Calculated properties

| Crystal | Space group | Theory | Remark | Mixing enthalpy with respect to Cm PbMg5S2Se4 and Cm PbMg5Te2Se4 [meV atom⁻¹] |
|---|---|---|---|---|
| PbMg5TeSSe4 | Cm | GGA-PBEsol | doubtful: the cell and its end members may not have kept one structure | 17.86 |